Computed values

Calculations on the (010) surface of Au3O4 [P21/c] (13.6 Å film) with hybrid DFT (HSE06) yield a density of states within about 0.2 eV of the Fermi level of 0.460 states/eV per atom.
With DFT (PBEsol), we obtain for a substitutional antimony impurity at the bismuth site in tetragonal Pd₆ZnBi [P4/mmm, no. 123] (1 in 4) a density of states within about 0.4 eV of the Fermi level of 0.665 states/eV per atom.